First-principles data

Task: estimate the PBE0-D3(BJ)//ωB97X-D3(BJ) result for gaseous CoFCl2 (name: dichlorofluorocobalt) (remark: not checked against measurements).
Answer: IE_v 11.51 eV, ionization energy (adiabatic, cation rearranged) 10.95 eV, VEA 3.77 eV and AEA 4.12 eV